| Crystal | System | Theory | Remark | ⁷¹Ga QCC (C_Q) [MHz] |
|---|---|---|---|---|
| non-crystalline InGaZnO4 | Ga atom (bonded to 4 O at 1.86 to 1.93 Å), melt-quench model no. 4, without defects | r2SCAN with semicore states | such values missed their lab check; a learned potential made the glass | 15.4 |